Computed values

When an O atom (bonded to 1 Ga and 2 Zn; 1.55 Å from the defect) at interstitial H (charge +1; as a hydroxyl; nearest metals Zn at 2.3 Å, Ga at 2.5 Å, In at 2.6 Å, Zn at 2.8 Å and In at 2.9 Å) in amorphous InGaZnO4 of low density (5.53 g/cm³) is calculated with r2SCAN (remark: not checked against measurements; a learned potential made the glass; without the cell's charged background, about 0.2 eV higher per unit of positive charge; with the core hole its sign may differ), the initial-state O 1s binding-energy shift (relative to its element's mean in the defect-free film) is 0.35 eV and the initial-state O 1s binding-energy shift (relative to the same atom without the defect) is 0.48 eV.
When a Zn atom (neighbours O at 1.94, 2.00 and 2.03 Å; H at 1.61 Å; nearest metal Zn at 2.71 Å; 1.61 Å from the defect) at an O vacancy holding one H (charge +1; as H on metal; the missing O was bonded to 1 In and 3 Zn; nearest metals Zn at 1.6 Å, Zn at 2.3 Å, In at 2.3 Å, Zn at 2.9 Å and Zn at 3.6 Å) in amorphous indium zinc oxide with an atomic In:Zn ratio of 1:2 is calculated with r2SCAN (remark: such values missed their lab check; a learned potential made the glass; includes a lasting rearrangement of the glass), the quadrupole coupling C_Q of ⁶⁷Zn is 18.9 MHz and the field-gradient asymmetry η is 0.73.
We ran HSE06 on r2SCAN geometries on a Ga atom (neighbours O at 1.81, 1.82 and 1.90 Å; nearest metal Zn at 2.72 Å; 1.73 Å from the defect) with the most spin in its sphere at an O vacancy holding one H (charge 0; as H on metal; the missing O was bonded to 2 Ga and 2 Zn; nearest metals Ga at 1.6 Å, Ga at 1.7 Å, Zn at 2.1 Å, Zn at 2.4 Å and Zn at 2.9 Å) in amorphous gallium zinc oxide with an atomic Ga:Zn ratio of 1:1 (remark: not checked against measurements; a learned potential made the glass; this method's Ga and In couplings were 30 to 70% too small in two measured radicals; the isotropic part lacks core polarization; this form is never the stable one in HSE06) and found that its isotropic ⁶⁹Ga hyperfine coupling is 820 MHz, its principal ⁶⁹Ga hyperfine value (smallest in size) is 779 MHz, its principal ⁶⁹Ga hyperfine value (middle in size) is 780 MHz and its principal ⁶⁹Ga hyperfine value (largest in size) is 901 MHz.
We ran RPBE ΔSCF on r2SCAN+rVV10 geometries on an As atom (bonded to 2 H and C) of gaseous (tert-butyl)arsine (AsH2(tBu)) (isolated molecule) (remark: its lab check passed, but lacked some of these elements; its calibration, in a metal, may not carry over) and found that its core-level As 3d5/2 binding energy (from the vacuum level, calibrated to one measured line) is 47.90 eV.
We ran PBEsol on the band of the O-H stretch of OH bonded to Si (2 modes per cell) at the reacting site before the step O-H* + SiMe2(NMe2)2 → O-SiMe(NMe2)2* + CH4 on Q³ α-cristobalite SiO₂(101) surface (4.9 SiOH nm⁻²) (A_cell = 1.6 nm²) (remark: not checked against measurements) and found that its infrared intensity (per cell, field normal to the surface) is 2.9 km/mol.
We ran r2SCAN + Boltzmann transport with a constant mean free path on Y₃Ni₇B₂ (P6₃/mmc) (crystal structure from r2SCAN) (remark: this method missed its lab check) and found that its ordinary weak-field Hall coefficient at 295 K (negative if electron-like) (field along a) is -5.69 ×10⁻¹⁰ m³/C, its ordinary weak-field Hall coefficient at 295 K (negative if electron-like) (field along c) is -4.91 ×10⁻¹⁰ m³/C and its ordinary weak-field Hall coefficient at 295 K (negative if electron-like) (averaged over directions) is -5.43 ×10⁻¹⁰ m³/C.
When La-doped m-ZrO₂ (P21/c, 6.25% cation substitution, charge-compensating vacancies at 1.56% of O sites, dopants sequentially filling neighboring cation planes normal to the polar-phase b axis) (no applied stress or strain, modeled with a Zr₃₀La₂O₆₃ cell) is calculated with r2SCAN+rVV10, the density is 5.880 g/cm³ and the effective polar phonon frequency is 332 cm-1.
We ran HSE06 on Ge incorporated on the Si sublattice in β-Si₃N₄ (P6₃/m) (total magnetization (μB): 1 for q = -1, 0 for q = -2) (remark: one charge is never the lowest (negative U); it has rearranged away from the named sites; such values missed their lab check) and found that its relaxation energy (charge -1, from the geometry of charge -2) is 1.79 eV and its relaxation energy (charge -2, from the geometry of charge -1) is 2.68 eV.
When O incorporated on the As sublattice next to a Ga monovacancy in zincblende GaAs (F4̄3m) (charge 0, spin 1, about Cs symmetry, nucleus: As with 4 Ga at 2.45 to 2.47 Å, 4.09 Å from the atom with the most spin, mean of 2 alike) is calculated with DD-PBE0 on HSE06 geometries (remark: the isotropic part lacks core polarization), the isotropic ⁷⁵As hyperfine coupling a is 5.49 MHz and the axial ⁷⁵As hyperfine coupling b (A∥ = a + 2b) is 7.50 MHz.
When interstitial Cu in TaC (Fm-3m) is calculated with r2SCAN, the Bader charge of Cu is 0.15 e, the magnetic moment of Cu is 0.0 μB, the relaxation volume is 16.0 Å³, the shortest Cu-C distance is 1.96 Å and the shortest Cu-Ta distance is 2.29 Å.
We ran unimolecular rate theory on r2SCAN-D4//PBE0-D3(BJ) on gaseous CoF2 (10 Pa in 100 Pa of N2) (remark: the same calculation in ωB97M-V missed its lab check on main-group rates; the program warned about an electronic state) and found that its log10 of an upper bound on the total one-step unimolecular decomposition rate in s⁻¹ (100 °C) is -61.9, its log10 of an upper bound on the total one-step unimolecular decomposition rate in s⁻¹ (200 °C) is -46.5, its log10 of an upper bound on the total one-step unimolecular decomposition rate in s⁻¹ (300 °C) is -36.5 and its log10 of an upper bound on the total one-step unimolecular decomposition rate in s⁻¹ (400 °C) is -29.5.
When Ag incorporated on the Ga sublattice in hexagonal GaN (total magnetization (μB): 2 for q = 0, 1 for q = -1) is calculated with HSE06, the transition level above valence band (0/-1) is 1.23 eV and the transition level below conduction band (0/-1) is 1.98 eV.
We ran optB88-vdW//rev-vdW-DF2 on SiHCl(ads) → SiH(ads) + Cl(ads) on Si-terminated C54-phase TiSi₂(111) (remark: not checked against measurements) and found that its reaction energy (each species adsorbed separately) is 0.24 eV.
We ran RPBE//rev-vdW-DF2 on the reaction CH3CH2CH2* → CH3CHCH2* + H* on Al/Rh-terminated RhAl(110) and found that its activation barrier from the adsorbed reactant is 0.56 eV.
We ran r2SCAN on an O vacancy near the interface of HfO2/SiO2 on Si(001) (0.3 Å into the Si from interface 1, the upper (001) face of Si against SiO2, total charge 0, reaction: among the atoms of Si-Si + HCl, a step that breaks Si-Si, Hf-Cl and O-H and forms Si-H, Si-Cl and Si-H) (remark: one path at one site in one model; an end point may not be fully relaxed; the path dips below its end; not checked against measurements) and found that its reaction energy (final less initial state) is 1.05 eV.
When the reaction acac* + HI* → Hacac* + I* on Co(0001) (Hacac: acetylacetone (enol), acac: acetylacetonate) is calculated with optB88-vdW//rev-vdW-DF2 (remark: not checked against measurements), the reaction energy (each species adsorbed separately) is -1.37 eV.
We ran r2SCAN+rVV10 on a C atom (in C5O5W; bonded to O and W; one of 3 alike) of reacted W(CO)6 (split into C5O5W (on W) and CO (on W)) on pristine tungsten (110) substrate (coverage = 0.88/nm2) (remark: other products may be lower) and found that its bond length C-O is 1.14 Å, its bond length C-W is 2.02 Å and its height above the adsorbate-free surface's top heavy atom is 3.7 Å.
When Co incorporated on the W sublattice in WSi₂ (I4/mmm) (element-rich limits at μ_i = μ_i(pure element) or where a vacancy formation energy reaches zero, other compounds neglected) is calculated with r2SCAN (remark: not checked against measurements; may not be converged with the cell's size; the lone guest isn't fully relaxed), the solution energy (W-rich, Co from bulk Co) is 1.70 eV and the solution energy (Si-rich, Co from bulk Co) is 0.76 eV.
When gold adatom on a free-standing trigonal-prismatic (2H) WSe₂ monolayer is calculated with rev-vdW-DF2 (remark: its spin or shape changed in this method; such values missed their lab check), the transition level above valence band (+1/0) is -0.10 eV, the transition level below conduction band (+1/0) is 1.70 eV, the transition level relative to the vacuum level (+1/0) is -5.41 eV, the transition level above valence band (0/-1) is 1.13 eV, the transition level below conduction band (0/-1) is 0.47 eV and the transition level relative to the vacuum level (0/-1) is -4.19 eV.
We ran r2SCAN + T-matrix and Boltzmann transport on Sn on Hf's site in monoclinic HfO2 (P21/c) (charge -2, no free-carrier scattering, 1e20 defects/cm³, averaged over directions) (remark: this method missed its lab check on dopants that give free carriers; the host's anharmonic force constants fit less well than usual) and found that its lattice thermal conductivity at 300 K (with only the defect's mass change) is 12.8 W/(m K).
We ran ωB97M-V without VV10//ωB97X-D3(BJ) on gaseous SiF2Cl2 (name: dichlorodifluorosilane) and found that its dipole moment is 0.70 D and its mean static electronic polarizability is 7.33 Å³.
We ran TASK on r2SCAN geometries on the inversion domain boundary of the type IDB* on (10-10) in AlN (P63mc) (under 3% tensile strain along the plane's normal, counting the work against that constant stress, repeated every 30 Å) (remark: not checked against measurements) and found that its calculated band gap without the fault is 5.552 eV.
When an isolated pair of neutral Ge and Nb atoms (lowest electronic state found) is calculated with scalar-relativistic r2SCAN, the highest occupied orbital energy (1.3 Å apart) is -4.09 eV, the highest occupied orbital energy (1.4 Å apart) is -3.84 eV, the highest occupied orbital energy (1.5 Å apart) is -3.45 eV, the highest occupied orbital energy (1.6 Å apart) is -4.07 eV, the highest occupied orbital energy (1.8 Å apart) is -4.44 eV and the highest occupied orbital energy (2 Å apart) is -4.60 eV.
When HCl adsorbed on Si-terminated TaSi2(10-12) is calculated with r2SCAN+rVV10//rev-vdW-DF2 (remark: the same calculation in rev-vdW-DF2 missed its lab check on binding energies), the harmonic free energy of adsorption at 10 Pa (200 °C) is 0.72 eV, the harmonic free energy of adsorption at 10 Pa (300 °C) is 0.91 eV and the harmonic free energy of adsorption at 10 Pa (400 °C) is 1.10 eV.
When an N dangling bond (backed by three Ga) near the interface of Al2O3 on GaN(0001) (1.3 Å into the GaN from interface 2, the N face, (000-1), of GaN against Al2O3) is calculated with r2SCAN (remark: one site in one model; the same calculation in HSE06 failed its lab check on Si and SiC), the transition level above valence band of GaN (0/-1) is 0.83 eV.
When Re diffusion along the Σ5 (210)[001] symmetric tilt grain boundary in fcc Ir is calculated with r2SCAN (remark: this method missed its lab check), the migration barrier of the pair of substitutional Re and a vacancy on Ir sites (along [001]) is 2.03 eV, the migration barrier of the pair of substitutional Re and a vacancy on Ir sites (along [1-20]) is 2.07 eV, the migration barrier of the Re interstitial or interstitialcy (along [001]) is 1.60 eV and the migration barrier of the Re interstitial or interstitialcy (along [1-20]) is 1.82 eV.
When SnCl4 adsorbed on amorphous Al2O3 with 7.2 OH per nm² (coverage 0.90 per nm², intact) is calculated with HSE06-D3//r2SCAN+rVV10 (remark: not checked against measurements; one small patch, and a learned potential made the glass; the surface is metastable, as it has a lower form), the adsorption energy (negative if bound) is -1.65 eV.
When an inhibitor layer of butylphosphonic acid (bound by BuPO3H2 → BuPO3H2*) on TiN(111), with a full layer of O in the places of the next N, and H on one O in three (1.62 nm² cell) is calculated with optB88-vdW//r2SCAN+rVV10 (remark: r2SCAN+rVV10 missed its lab check on layers' densities and losses), the reaction energy per added molecule (from 0 to 0.6 per nm²) is -1.64 eV, the reaction energy per added molecule (from 0.6 to 1.2 per nm²) is -2.04 eV, the reaction energy per added molecule (from 1.2 to 1.8 per nm²) is -1.93 eV, the reaction energy per added molecule (from 1.8 to 2.5 per nm²) is -2.11 eV, the reaction energy per added molecule (from 2.5 to 3.1 per nm²) is -1.89 eV and the reaction energy per added molecule (from 3.1 to 3.7 per nm²) is -2.12 eV.
When a surface Cu atom (bonded to 9 Cu, and to Cl of the adsorbate; 0.1 Å above the adsorbate-free surface's top heavy atom; one of 4 alike) beside reacted Si2Cl6 (split into Cl5Si2 (on Cu) and Cl (on Cu)) on pristine copper (111) substrate (coverage = 1.14/nm2) is calculated with r2SCAN ΔSCF on r2SCAN+rVV10 geometries (remark: its lab check passed, but had no case like this; other products may be lower), the core-level Cu 2p3/2 binding energy (from the Fermi level, calibrated to one measured line) is 932.60 eV, the core-level Cu 2p3/2 binding-energy shift (relative to the substrate's own line) is -0.20 eV, the initial-state part of the Cu 2p3/2 shift (relative to the substrate's own line) is -0.32 eV and the final-state (screening) part of the Cu 2p3/2 shift (relative to the substrate's own line) is 0.12 eV.
We ran HSE06 on r2SCAN+rVV10 geometries on rock-salt ZnO with 4.17% Sc substitution and 2.08% compensating cation vacancies (both per cation site) (no applied stress, one SQS realization with cell contents Zn₄₅Sc₂O₄₈) (remark: not checked against measurements) and found that its highest filled level relative to the wurtzite phase's (aligned at the anions) is -0.05 eV and its lowest empty level relative to the wurtzite phase's (aligned at the anions) is 0.30 eV.
When interstitial Cr in diamond cubic Si (minimum-energy configuration at every charge state) is calculated with DD-r2SCAN, the relaxation volume (charge +1, Fermi level at the valence band top) is 8.3 Å³, the relaxation volume (charge +1, Fermi level at the conduction band bottom) is 5.6 Å³, the slope of the formation energy with tensile biaxial strain in the (001) plane (charge +1, Fermi level at the valence band top) is -65 meV/% and the slope of the formation energy with tensile strain under uniaxial stress along [110] (charge +1, Fermi level at the valence band top) is -30 meV/%.
We ran LAK on r2SCAN geometries on a Ga atom (neighbours O at 1.84, 1.84 and 1.88 Å; H at 1.55 Å; nearest metal Zn at 3.01 Å; 1.55 Å from the defect) at an O vacancy holding one H (charge -1; as H on metal; the missing O was bonded to 2 Ga and 2 Zn; nearest metals Ga at 1.4 Å, Ga at 1.7 Å, Ga at 2.1 Å, Ga at 3.0 Å and Ga at 3.6 Å) in amorphous gallium zinc oxide with an atomic Ga:Zn ratio of 5:1 (remark: such values missed their lab check; a learned potential made the glass; metals trap two of the electrons, and in HSE06 such forms are almost never as stable as charge +1; the sign means little, as η is near 1) and found that its quadrupole coupling C_Q of ⁷¹Ga is 20.4 MHz and its field-gradient asymmetry η is 0.91.